Crystal  Space group  Theory  Remark  Result
YRh4Ga2Al  R-3m, no. 166  r²SCAN  -  elastic constant C11 276 GPa; elastic constant C12 137 GPa; elastic constant C13 123 GPa; elastic constant C33 157 GPa; elastic constant C44 68.0 GPa; elastic constant C14 -8.2 GPa
SrPd2SnSb  P4/nmm, no. 129  r²SCAN  -  unscreened free-electron (Drude) plasma energy 5.08 eV; lowest unscreened intraband plasma energy over electric-field directions 4.58 eV; energy of the lowest-lying plasmon 12.58 eV; plasmonic quality factor −ε1/ε2 at 633 nm 0.99; opaque-surface solar absorptance α_sol 37 %; VLT (10 nm film) 52 %
KV(SO4)2  C2/m, no. 12  r²SCAN+U  -  hole effective mass along a 3.7 m_0; b-axis hole effective mass 8.5 m_0
Pd3Pt5  P4/mmm, no. 123  r²SCAN  -  magnetization M 0.30 μB per atom
Ca2MgAu2In3  Cm, no. 8  r²SCAN  -  real part of the dielectric function at 633 nm -0.01; ε2 at 633 nm 23
Cs2AgNpO6  I4/mmm, no. 139  r²SCAN  Its Ag is formally divalent, but has no moment here. Opposed spins weren't tried, and may lie lower and have a far wider gap, so this state and its values may be false  average volume per atom 17.9 Å³ per atom
YMg4Cu2  P42/mnm  r²SCAN  -  CIELAB lightness 86; CIELAB a* 3; CIELAB b* (+ yellow, − blue) 4; metric chroma C*ab 5
α-MnMoO4-type CrVO4  C2/m  r²SCAN+U  -  K/μ 2.57; speed of longitudinal sound waves 7.93 km s⁻¹; speed of sound (transverse waves) 4.01 km s⁻¹; average sound speed v_avg 4.50 km s⁻¹; T_Debye 589 K; minimum lattice contribution to the thermal conductivity 1.7 W m⁻¹ K⁻¹